1. tetragonal Al2 Cu1 Zr1 [P4/mmm, No. 123]: r²SCAN mean Bader charge on zirconium atoms 1.07 e, mean Bader charge on copper atoms -0.95 e, mean Bader charge on aluminum atoms -0.06 e
2. Sr3P4 [Fdd2]: r²SCAN+rVV10 mean Bader charge on strontium atoms 1.42 e, mean Bader charge on phosphorus atoms -1.07 e
3. monoclinic Fe1 Mn1 Te4 [C2/m, No. 12]: r²SCAN+rVV10 mean Bader charge on manganese atoms 0.84 e, mean Bader charge on iron atoms 0.56 e, mean Bader charge on tellurium atoms -0.35 e
4. monoclinic In1 Ir1 La2 Zn1 [P21/m, No. 11]: r²SCAN mean Bader charge on lanthanum atoms 1.36 e, mean Bader charge on iridium atoms -1.50 e, mean Bader charge on zinc atoms -0.26 e, mean Bader charge on indium atoms -0.96 e
5. cubic Ir2 Mg3 Si1 [Fd-3m, No. 227]: r²SCAN mean Bader charge on magnesium atoms 1.54 e, mean Bader charge on iridium atoms -2.64 e, mean Bader charge on silicon atoms 0.66 e
6. orthorhombic Ni1 Pt2 Sc2 Zn1 [Ibam, No. 72]: r²SCAN mean Bader charge on scandium atoms 1.67 e, mean Bader charge on nickel atoms -0.08 e, mean Bader charge on platinum atoms -1.76 e, mean Bader charge on zinc atoms 0.26 e
7. tetragonal Co2 Fe1 Ti1 [P4/mmm, No. 123]: r²SCAN mean Bader charge on titanium atoms 1.32 e, mean Bader charge on iron atoms 0.17 e, mean Bader charge on cobalt atoms -0.74 e
8. tetragonal Bi1 La4 Te3 [I4/mmm, No. 139]: r²SCAN+rVV10 mean Bader charge on lanthanum atoms 1.51 e, mean Bader charge on bismuth atoms -1.65 e, mean Bader charge on tellurium atoms -1.47 e
9. Sr2Zn4Sn3Ge [P-4m2]: r²SCAN mean Bader charge on strontium atoms 1.40 e, mean Bader charge on zinc atoms -0.08 e, mean Bader charge on tin atoms -0.63 e, mean Bader charge on germanium atoms -0.61 e
10. monoclinic F1 N1 O3 Xe1 [P21/c, No. 14]: r²SCAN+rVV10 mean Bader charge on xenon atoms 1.17 e, mean Bader charge on nitrogen atoms 0.89 e, mean Bader charge on oxygen atoms -0.49 e, mean Bader charge on fluorine atoms -0.60 e
11. triclinic C19H3Cl9N2S2 [P-1, No. 2]: r²SCAN+rVV10 mean Bader charge on carbon atoms 0.12 e, mean Bader charge on hydrogen atoms 0.06 e, mean Bader charge on nitrogen atoms -0.74 e, mean Bader charge on sulfur atoms 0.28 e, mean Bader charge on chlorine atoms -0.17 e
12. cubic Hg1 Pt4 Yb1 [F-43m, No. 216]: r²SCAN mean Bader charge on ytterbium atoms 1.64 e, mean Bader charge on platinum atoms -0.44 e, mean Bader charge on mercury atoms 0.12 e